Computed values

* Ca4BiSbO [I4mm, tetragonal]: r2SCAN shifted to the HSE06 gap with spin–orbit coupling calculated onset above band gap 0.30 eV, onset of direct absorption at 10 per μm 2.15 eV, direct absorption at 589 nm 9.3 per μm, efficiency of an ideal solar cell 0.5 μm thick by direct absorption 23.0 %
* K2UHfN4 [P2/m]: r2SCAN volume 15.8 Å³ per atom
* Ba3PI2 [C2/m, monoclinic]: r2SCAN+rVV10 states at the Fermi level 0.41 per eV per atom
* In2HfI2Br4 [C2/m, monoclinic]: r2SCAN+rVV10 formation energy -1.09 eV per atom
* C9H10N4O4 [P-1, triclinic]: HSE06 calculated band gap 2.65 eV
* YHfIrO6 [P-31c, trigonal]: r2SCAN net magnetic moment 0.00 μB per atom
* Rb2CuMnSe4 [Fddd, orthorhombic]: r2SCAN+rVV10 shifted to the HSE06 gap refractive index at long wavelengths 3.66, electronic permittivity 13.4, refractive index at 589 nm 2.40, birefringence at long wavelengths 1.403, birefringence at 589 nm 0.807, onset of direct absorption at 1 per μm 0.41 eV
* ZrTiW [Imma, orthorhombic]: r2SCAN (remark: metallic, and in good metals electrons carry most of the heat) electronic thermal conductivity by Wiedemann Franz at 300 K 11 W/(m K), bulk over shear modulus 4.37, longitudinal sound speed 4.59 km/s, transverse sound speed 1.92 km/s, mean sound speed 2.17 km/s, Debye temperature 244 K, minimum lattice thermal conductivity 0.67 W/(m K)
* FePd13 [C2/m]: r2SCAN mean Bader charge (Fe) 0.86 e, mean Bader charge (Pd) -0.07 e
* GaBi [Cmcm]: r2SCAN+rVV10 volume 25.8 Å³ per atom
* C8H7Cl2N3S [P-1, triclinic]: r2SCAN+rVV10 elastic constant (C11) 13.9 GPa, elastic constant (C12) 7.2 GPa, elastic constant (C13) 10.3 GPa, elastic constant (C22) 23.8 GPa, elastic constant (C23) 10.6 GPa, elastic constant (C33) 23.1 GPa
* Cu2Cr3TaS8 [Pm, monoclinic]: r2SCAN states at Fermi level with spin-orbit coupling 0.18 per eV per atom, cohesive energy with spin-orbit coupling 4.40 eV/atom